* reaction CF3CF2CHF2(g) + e⁻ → CF3CF2CHF⁻(g) + F(g), parent molecule: 1,1,1,2,2,3,3-heptafluoropropane: PBE0-D3(BJ)//ωB97X-D3(BJ) (remark: not checked against measurements) 0 K thermochemical threshold energy 3.28 eV
* amorphous Ga-Zn oxide (Ga:Zn = 5:1), Ga atom (bonded to 4 O at 1.83 to 1.86 Å) (the higher in coupling of 2 such), defect-free, quenched sample 2: DFT (r2SCAN) (remark: such values missed their lab check; a learned potential made the glass) ⁷¹Ga NMR quadrupolar coupling parameter C_Q 26.9 MHz, quadrupolar asymmetry parameter ηQ 0.23
* the gas-phase dissociative ionization e⁻ + MoO2F → MoO2 + F⁺ + 2 e⁻: r2SCAN-D4//ωB97X-D3(BJ) (remark: not checked against measurements) 0 K thermochemical threshold energy 23.46 eV
* LaAlO3 (amorphous), reaction La-O + HF → La-F + H-O of one molecule with one La-O bond, at one 2.59 Å bond picked as typical, with the attacked La bonded to 7 O, and the leaving O to 1 Al and 3 La at angles of 92°, 99° and 102° to the bond, in the product: r2SCAN+rVV10 (remark: a learned potential made the glass; other bonds change too; the molecule falls apart with no barrier) Bader atomic charge Q of the attacked lanthanum centre 2.19 e, Bader charge q(O) of the leaving atom -1.47 e, partial charge (Bader) on the molecule's F -0.82 e, QTAIM charge of the transferred H atom 0.64 e